G₀W₀@r2SCAN predicts that lithium scandium telluride (LiScTe2) [No. 164] (start: r²SCAN) has a least direct gap by G0W0 from r2SCAN of 2.43 eV and an excess of the least direct gap over the band gap by G0W0 from r2SCAN of 0.79 eV.